{"formula": "Nb2NiCo3", "sg": "P63/mmc, No. 194", "xc": "rSCAN", "average DOS within approximately ±0.4 eV of the Fermi level [states/eV per atom]": 1.417}